First-principles data

Compound & Symmetry & Functional & Product of resistivity and electron mean free path along the least favourable axis [×10⁻¹⁶ Ω m²] \\
\hline
Ba3SrAu3 & P21/m & r2SCAN & 56.9 \\
CuGa$_{2}$MgPt$_{4}$ & R$\bar{3}$m & r2SCAN & 10.3 \\
Au$_{2}$Ca$_{3}$ & R$\bar{3}$ & r2SCAN & 28.2 \\
Ba$_{2}$Bi$_{3}$GePd$_{4}$ & P$\bar{4}$m2 & r2SCAN+rVV10 & 44.4 \\
CaSn$_{6}$Sr & P4/mmm & r2SCAN & 23.6 \\
AgPdTi$_{4}$ & P4/mmm & r2SCAN & 20.3 \\
Au7Ga3 & P63mc & r2SCAN & 24.6 \\
AlCa$_{2}$Ni$_{7}$P$_{3}$ & I$\bar{4}$m2 & r2SCAN & 140 \\
Y8CO4N3 & R-3m & r2SCAN & 15.8 \\
CGeHf$_{2}$ & P6$_{3}$/mmc & r2SCAN & 14.5 \\
MAX-phase Cr$_{2}$GaN & - & r2SCAN & 29.4 \\
Ca2Zn3GaGe4 & P-4m2 & r2SCAN & 321 \\